Calculated properties

compound	space group	system	theory	remark	result
SrCu2O3	Cmmm	substitutional Br on the O site (6-fold site), 1 in 18	hybrid DFT (HSE06)	-	electronic DOS in a window of about ±0.4 eV centered on the Fermi energy 0.253 states/eV per atom
CsNi2F6	I41/amd	-	r2SCAN+rVV10	-	electronic DOS in a window of about ±0.4 eV centered on the Fermi energy 0.250 states/eV per atom; DOS spin polarization near E_F 50.82 %; largest local spin magnetic moment μ_spin 1.378 μB
W2Ru3Co3	P-6m2	neutral W vacancy (site 1 of 2), 24-atom cell	DFT-LDA	-	electronic DOS in a window of about ±0.4 eV centered on the Fermi energy 1.265 states/eV per atom; net spin magnetic moment per cell 0.012 μB; largest local spin magnetic moment μ_spin 0.002 μB
Ta2FeB2	P4/mbm	neutral Fe vacancy, 30-atom cell	DFT (r2SCAN)	-	electronic DOS in a window of about ±0.4 eV centered on the Fermi energy 0.362 states/eV per atom; DOS spin polarization near E_F 29.97 %; net spin magnetic moment per cell 9.136 μB; largest local spin magnetic moment μ_spin 2.005 μB
MnFeNi6	P4/mmm	substitutional Co on the Ni site (site 5 of 5), 8.33% Co	DFT (r2SCAN)	-	electronic DOS in a window of about ±0.4 eV centered on the Fermi energy 0.564 states/eV per atom; DOS spin polarization near E_F -43.34 %; net spin magnetic moment per cell 22.1 μB; largest local spin magnetic moment μ_spin 3.607 μB
YRh2NiSi2	Imma	substitutional Pt on the Ni site, 1 in 6	r2SCAN-L	-	electronic DOS in a window of about ±0.4 eV centered on the Fermi energy 0.398 states/eV per atom
LaNi4Si	Cmmm	-	hybrid DFT (HSE06)	-	electronic DOS in a window of about ±0.4 eV centered on the Fermi energy 0.412 states/eV per atom
Fe7Co	P-6m2	-	DFT (PBEsol)	doubtful: the cells may be in different spin or electronic states, so their differences needn't come from the stated change	electronic DOS in a window of about ±0.4 eV centered on the Fermi energy 1.366 states/eV per atom